Calculated properties

Q: What does optB88-vdW on rev-vdW-DF2 geometries give for an ordered monolayer of the thiol C12H26S (R-SH → RS* + ½ H2, R = dodecyl) on (111) face of bare nickel (coverage 4.81 molecules nm⁻², 1 per surface cell) (remark: not checked against measurements; uncertain by about 0.2 μB)?
A: The change in spin moment of the ferromagnetic slab upon adsorption is -0.4 μB per molecule.

Q: What does LC-ωPBE-D3(BJ)/SMD//B3LYP-D4 with no outer waters give for the aqueous conversion of [Ba(C2H5O7P2)(H2O)6]⁻ (distorted dodecahedral, singlet, ligand bound by 2 phosphoryl O, protonated at alcohol O and phosphoryl O) to [Ba(C2H5O7P2)(H2O)7]⁻ (capped square antiprismatic, singlet, ligand bound by 2 phosphoryl O, protonated at alcohol O and phosphoryl O) (balanced by liquid water; ligand, in any protonation state: 1-hydroxyethane-1,1-diphosphonate) (remark: not checked against measurements)?
A: The ΔG° at 25 °C is 17.2 kJ mol⁻¹.

Task: estimate the PBE0-D3(BJ)//ωB97X-D3(BJ) result for gaseous GeMe3(dmp) (name: (3-dimethylaminopropyl)trimethylgermane) (remark: not checked against measurements).
Answer: vertical ionization potential 8.02 eV and adiabatic ionization energy (rearranged cation) 7.16 eV

Q: What does rev-vdW-DF2 give for the elementary step *CH3CH2OH → *CH2CH2OH + *H on Ir(111) in the presence of 1.9 adsorbed MeCp per nm² (surface cell area 1.61 nm²) (remark: this method missed its lab check on clean surfaces' barriers)?
A: The reaction barrier measured from the adsorbed reactant is 0.83 eV and the Ea,rev (from separately adsorbed products) is 0.95 eV.